Calculated properties

According to PBEsol on r2SCAN geometries, dissolved Bi in trigonal Ta2C (#164) (chemical potentials bounded by the elemental phases or spontaneous vacancy formation, competing compounds not considered) (remark: the same calculation in r2SCAN missed its lab check) has an equilibrium activation energy for diffusion by the Ta vacancy mechanism, relative to its most stable site (Ta-rich limit) of 8.58 eV and an equilibrium activation energy for diffusion by the Ta vacancy mechanism, relative to its most stable site (C-rich limit) of 7.58 eV.

At the DFT-r2SCAN level, dissolved La in cubic TaC (#225) (chemical potentials bounded by the elemental phases or spontaneous vacancy formation, competing compounds not considered) (remark: this method missed its lab check) shows an equilibrium activation energy for diffusion by the Ta vacancy mechanism, relative to its most stable site (Ta-rich limit) of 7.48 eV and an equilibrium activation energy for diffusion by the Ta vacancy mechanism, relative to its most stable site (C-rich limit) of 6.85 eV.

At the DFT-r2SCAN level, dissolved V in TaN (P-62m) (rich limits set by the pure elements or spontaneous vacancies, ignoring other compounds) (remark: this method missed its lab check; may not be converged with the cell's size; this route is in doubt) shows an equilibrium activation energy for diffusion by the Ta vacancy mechanism, relative to its most stable site (Ta-rich limit) of 6.72 eV and an equilibrium activation energy for diffusion by the Ta vacancy mechanism, relative to its most stable site (N-rich limit) of 4.02 eV.